* atomic H adsorbed on Rh(211) precovered with 11.2 H per nm², 1.78 nm² cell: r²SCAN+rVV10//rev-vdW-DF2 (remark: the same calculation in rev-vdW-DF2 missed its lab check on clean surfaces; the slab's lower magnetic state isn't used; the clean surface's cell may differ in width) shift in adsorption energy vs. the clean surface (positive if weaker) 0.11 eV
* CH3CH2I adsorbed on the Ir(111) surface with 3.1 preadsorbed acetylacetonate ligands per nm², 1.61 nm² cell, acac: acetylacetonate: optB88-vdW//rev-vdW-DF2 (remark: the same calculation in rev-vdW-DF2 missed its lab check on clean surfaces; the layer has a lower arrangement that the search missed; the search may have missed a lower arrangement of the layer; the clean surface's cell may differ in width; it binds differently on the clean surface) shift in adsorption energy vs. the clean surface (positive if weaker) 0.63 eV
* Mo((CH3)3CN)2Cl2 adsorbed on Mo(110) precovered with 11.4 Si per nm², 1.75 nm² of surface per periodic cell: RPBE//rev-vdW-DF2 (remark: the same calculation in rev-vdW-DF2 missed its lab check on clean surfaces; the surface itself rearranges; an adsorbed state may be short-lived; it may split as it lands; the clean surface was searched harder than the layer) shift in adsorption energy vs. the clean surface (positive if weaker) 2.63 eV
* MoI4 adsorbed on Si-terminated tetragonal MoSi2(112) precovered with 6.5 CH3 per nm², 1.24 nm² cell: r²SCAN+rVV10//rev-vdW-DF2 (remark: the same calculation in rev-vdW-DF2 missed its lab check on clean surfaces; the surface itself rearranges; an adsorbed state may be short-lived; it may split as it lands; the layer has a lower arrangement that the search missed; may include a further rebuilding of the surface; it binds differently on the clean surface) shift in adsorption energy vs. the clean surface (positive if weaker) 2.96 eV
* SiH2I adsorbed on Si-terminated CoSi2(111) precovered with 2.7 Me-amd per nm², 1.49 nm² cell, Me-amd: N,N'-dimethylacetamidinate: r²SCAN+rVV10//rev-vdW-DF2 (remark: the same calculation in rev-vdW-DF2 missed its lab check on clean surfaces; an adsorbed state may be short-lived; the layer has a lower arrangement that the search missed; the clean surface's cell may differ in width) shift in adsorption energy vs. the clean surface (positive if weaker) -0.08 eV
* RuCp2 adsorbed on Ru(10-15) precovered with 8.9 O per nm², 1.69 nm² cell: r²SCAN+rVV10//rev-vdW-DF2 (remark: the same calculation in rev-vdW-DF2 missed its lab check on clean surfaces; the layer rearranges into a higher form than its reference, and a lower one may exist; an adsorbate's ring lies on the surface, and has nearly left its metal; an adsorbed state may be short-lived; the layer has a lower arrangement that the search missed; the search may have missed a lower arrangement of the layer) shift in adsorption energy vs. the clean surface (positive if weaker) 0.88 eV
* Al(CH3)3 adsorbate on the Al3Sc(111) slab with mixed Al–Sc termination and a pre-existing adlayer of 8.6 CH3 units per nm², 1.16 nm² of surface per periodic cell: r²SCAN+rVV10//rev-vdW-DF2 (remark: the same calculation in rev-vdW-DF2 missed its lab check on clean surfaces; it binds differently on the clean surface) shift in adsorption energy vs. the clean surface (positive if weaker) 0.51 eV
* SiH2I* on Co/Si-terminated CoSi(100) bearing 0.6 pre-adsorbed 1,4-diisopropyl-1,4-diazabutadiene (iPr-dad) molecules per nm², 1.56 nm² cell, iPr-dad: 1,4-diisopropyl-1,4-diazabutadiene: r²SCAN+rVV10//rev-vdW-DF2 (remark: the same calculation in rev-vdW-DF2 missed its lab check on clean surfaces; the slab's lower magnetic state isn't used; the clean surface's cell may differ in width) shift in adsorption energy vs. the clean surface (positive if weaker) -0.15 eV